the gas-phase dissociative ionization e⁻ + GeHFCl → GeHCl + F⁺ + 2 e⁻ by ωB97M-V//ωB97X-D3(BJ) (remark: not checked against measurements) => thermochemical threshold energy at 0 K 21.19 eV
third transition state for Si–N bond cleavage by aqueous OH⁻ in the silicon nitride cluster model Si(NH2)F2-N(SiH3)2, 3 further explicit waters, etchant at 1 mol/L, associative path; at this point: Si-O forms and H transfer by B3LYP-D4/C-PCM => Si-N distance (bond to the leaving group) 1.758 Å, magnitude of the imaginary frequency 79 cm-1, Si-O distance (forming bond) 2.818 Å, angle between the forming bond and the bond to the leaving group 175 degrees
alpha-quartz SiO2 in P3221, Nb on Si's site by DD-RSH-CAM (remark: a charge may not be stable; this method missed its lab check) => lowest stable charge -3 e
amorphous InGaZnO4 of low density (5.24 g/cm³), O atom (bonded to 1 Ga and 3 Zn; 2.77 Å from the defect) at an O vacancy holding one H (charge +1; as H on metal; the missing O was bonded to 1 In, 1 Ga and 1 Zn; nearest metals Ga at 1.5 Å, Zn at 2.4 Å, In at 3.3 Å, Zn at 3.4 Å and Zn at 3.4 Å) by r2SCAN meta-GGA (remark: such values missed their lab check; a learned potential made the glass) => quadrupole coupling C_Q of ¹⁷O -1.47 MHz, field-gradient asymmetry η 0.54
a-InGaZnO (In:Ga:Zn = 1:2:1), O atom (neighbours Ga at 1.89 Å (which has 4 O), In at 2.14 Å (6 O), In at 2.18 Å (5 O), In at 2.47 Å (6 O)), pristine, quenched model 4, 1 eV broadening, energies calibrated against the measured ZnO peak by r²SCAN with half a core hole (remark: such values missed their lab check; a learned potential made the glass) => onset of the O K-edge absorption (where the cross-section reaches 0.25 Mb) 531.79 eV, centroid of the O K-edge absorption (over 528 to 548 eV) 538.51 eV, peak energy of the O K-edge absorption (1st of 3 peaks) 533.6 eV, peak energy of the O K-edge absorption (2nd of 3 peaks) 538.1 eV, peak energy of the O K-edge absorption (3rd of 3 peaks) 539.7 eV
cubic Al3Sc in Pm-3m, no. 221, substrate-free layer, 1.89 nm thick, parallel to the (111) plane, slab of 8 atomic layers, ordered H adlayer (3.5 atoms/nm²) on the top surface, 300 K, transport along [1-21] by r2SCAN meta-GGA (remark: not checked against measurements) => ballistic conductance per width (Fermi level shifted by -0.2 eV) 9.99 G₀/nm, ballistic conductance per width (Fermi level shifted by -0.1 eV) 8.73 G₀/nm, ballistic conductance per width (Fermi level shifted by +0.1 eV) 8.94 G₀/nm, ballistic conductance per width (Fermi level shifted by +0.2 eV) 8.89 G₀/nm
Al-for-Mo substitution in a freestanding 2H-phase MoTe2 monolayer by HSE06 hybrid DFT (remark: the spin is unsure; may be a broken-symmetry spin state; such sites, shapes and spins missed their lab check) => net spin moment (charge -1) 2 μB
Ga0.75Sc0.25N:Gd (8.33 cat%), layered hexagonal structure with the layers fixed flat, cell and ions relaxed to zero stress, single Ga32Sc12Gd4N48 SQS cell by DFT (PBEsol) (remark: not checked against measurements) => lattice constant a 3.480 Å, lattice constant c 4.614 Å
single Co atom on suspended single-layer 1H-WS2 with one V_S in the top face by RPBE on r²SCAN+rVV10 geometries (remark: not checked against measurements) => barrier to pass through the sheet from where it lands (from above) 4.20 eV, barrier to pass through the sheet from where it lands (from below) 2.96 eV
H–Si pair (neutral atoms, isolated), lowest electronic state found, relative to the separated-atom limit by scalar-relativistic Hartree-Fock (remark: not checked against measurements) => interaction energy (0.05 Å apart) 2940.0 eV, interaction energy (0.07 Å apart) 1895.4 eV, interaction energy (0.1 Å apart) 1145.9 eV, interaction energy (0.125 Å apart) 812.4 eV, interaction energy (0.15 Å apart) 600.7 eV, interaction energy (0.2 Å apart) 358.7 eV
CH3C(CH2)CH3 adsorbed on the Mo/N-terminated (001) surface of β-Mo2N by rev-vdW-DF2 (remark: this method missed its lab check) => adsorption energy (negative if bound) -1.43 eV, formation energy (against CH4(g) and H2(g)) 1.86 eV
gas-phase dissociative electron attachment e⁻ + ZnMeEt → ZnEt + CH3⁻ by CCSD(T)//ωB97X-D3(BJ) (remark: not checked against measurements) => thermochemical threshold energy at 0 K 3.11 eV